Calculated properties

Crystal & Symmetry & Case & Theory & Remark & Result \\
\hline
Ge(100)-(2×1) slab with one OH at the same end of every dimer in a row and one H at the opposite end & - & Cl atom (in Cl2HSi; bonded to Si; one of 2 alike) of reacted SiH2Cl2 (split into Cl2H2OSi (with OH from the slab, with no bond to the surface) and H (on Ge)), surface concentration Γ = 0.78 nm⁻² & HSE06 ΔSCF on r2SCAN+rVV10 geometries & not checked against measurements; other products may be lower & chemical shift ΔE_b of the chlorine 2p3/2 binding energy relative to chlorine bonded to silicon in SiH₂Cl₂ vapour -1.50 eV \\
amorphous InGaZnO4 (cooled at 3 K/ps) & - & Zn atom (neighbours O at 2.02, 2.06, 2.07 and 2.12 Å; H at 1.72 Å; nearest metal Zn at 2.82 Å; 1.72 Å from the defect) at an O vacancy with one H 4.4 Å away (charge +1; as H on metal; the missing O was bonded to 2 Ga and 1 Zn; the metals nearest to the vacant site are Ga at 1.8 Å, Ga at 2.0 Å, Zn at 2.7 Å, Zn at 2.9 Å and Zn at 3.2 Å) & LAK ΔSCF on r2SCAN geometries & not checked against measurements; a learned potential made the glass; without the cell's charged background, about 0.2 eV higher per unit of positive charge & Zn 2p core-level shift (CLS) from the mean Zn binding energy in the pristine film -0.12 eV \\
amorphous indium-zinc oxide (1:3 In:Zn) & - & In atom (bonded to 4 O and 1 H; to 5 O without the defect; 1.87 Å from the defect) at an O vacancy holding two H (charge 0; as two H on metals; the missing O was bonded to 3 In and 1 Zn; nearest metals In at 1.7 Å, Zn at 2.3 Å, In at 2.4 Å, In at 2.7 Å and In at 3.6 Å) & LAK on r2SCAN geometries & such values missed their lab check, which had only other elements; a learned potential made the glass; the sign means little, as η is near 1 & ¹¹⁵In NMR quadrupolar coupling parameter C_Q -236 MHz \\
aqueous [Co(C9H6NO)(H2O)4]⁺ & - & octahedral, quartet, ligand bound by 1 phenolic O and 1 ring N; ligand, in any protonation state: 8-hydroxyquinolinate & B3LYP-D4/C-PCM with no outer waters & - & length of the O–H bond to the most positive H atom 0.971 Å; E_ZPE 597.3 kJ/mol; ligancy of Co 6 \\
dinickel silicide & Pnma & additional atom of magnesium, having replaced one Ni by kick-out, that Ni pushed off its site & DFT (r2SCAN) & - & q_Bader(Mg) 1.63 e; Mg site moment, m(Mg) 0 μ_B; Ω_rel 25.0 Å3; shortest Mg-Si interatomic distance 2.55 Å; shortest Mg-Ni interatomic distance 2.59 Å \\
a-HfO₂ (6.7 F/nm²) & - & C atom (bonded to H and 2 C) of intact adsorbed hexafluoroacetylacetone (enol), surface concentration Γ = 0.84 nm⁻² & r2SCAN ΔSCF on r2SCAN+rVV10 geometries & not checked against measurements; one small patch, and a learned potential made the glass; the surface is metastable, as it has a lower form; a bond of the surface opens & shift in carbon 1s binding energy from that of carbon bonded to hydrogen and 2 carbon atoms in hexafluoroacetylacetone vapour -1.35 eV; initial-state part of the C 1s shift (relative to C bonded to H and 2 C in gaseous Hhfac) 0.04 eV; final-state (screening) part of the C 1s shift (relative to C bonded to H and 2 C in gaseous Hhfac) -1.39 eV \\
HfZrO4 & Pc & La on Hf's site next to W on Hf's site, polar orthorhombic phase, Hf and Zr in alternate (001) planes, charge -2, spin 3/2, about C1 symmetry, nucleus: Zr with 7 O at 2.08 to 2.22 Å, 3.43 Å from the atom with the most spin & r2SCAN on HSE06 geometries & not checked against measurements; the sign means little, as η is near 1 & quadrupole interaction constant eQV_zz/h for zirconium-91 -19.5 MHz \\
α-AlF3(11-20) & - & ligand transfer F* + Hhfac → hfac* + HF, which hands hfac to a top Al atom (originally bonded to 5 F), 1.39 nm² cell & rev-vdW-DF2//r2SCAN+rVV10 & not checked against measurements; includes a rearrangement after desorption & desorption energy of the product molecule -0.43 eV \\
elementary step N(CH₃)₂* → CH₃NCH₂* + H* on the Al termination of Al₃Ta(110) at 8.6 nm⁻² O precoverage & - & cell cross-section 1.4 nm^2 & rev-vdW-DF2 & this method missed its lab check on clean surfaces' barriers; the surface itself rearranges; the layer rearranges into a lower form than its reference; the layer has a lower arrangement that the search missed; counts from the reactant's rearranged layer; the search may have missed a lower arrangement of the layer & energy barrier for the surface reaction from the adsorbed initial state 1.64 eV \\
post-reaction complex for the gas-phase ligand metathesis ZrHCl₃ + SiH₄ → ZrH₂Cl₂ + SiH₃Cl & - & total electron spin 0 & ωB97M-V//ωB97X-D3(BJ) & not checked against measurements & H − H(separated reactants) at 298 K 85.7 kJ/mol \\
4H-silicon carbide & - & H in an interstitial position paired with a substitutional vanadium impurity at the Si site, 4H polytype, charge 0, spin 1, on the quasi-cubic site of Si, about Cs symmetry, nucleus: C with 3 Si at 1.84 to 1.85 Å and 1 V at 2.00 Å, 2.0 Å from the atom with the most spin & DD-PBE0 on HSE06 geometries & - & A_iso(¹³C) -10.2 MHz; dipolar part of the ¹³C hyperfine interaction, (A∥ − A_iso)/2 1.42 MHz; site spin magnetisation (Voronoi-cell integration) 0.003 electrons \\
amorphous mixed oxide of indium, gallium and zinc in the atomic proportions 5:1:3 & - & O atom (bonded to 3 In; 3.20 Å from the defect) at interstitial H (charge +1; as a hydroxyl; nearest metals In at 2.6 Å, In at 2.6 Å, In at 2.7 Å, In at 2.7 Å and In at 2.8 Å) & LAK on r2SCAN geometries & such values missed their lab check; a learned potential made the glass & C_Q(¹⁷O) 4.86 MHz \\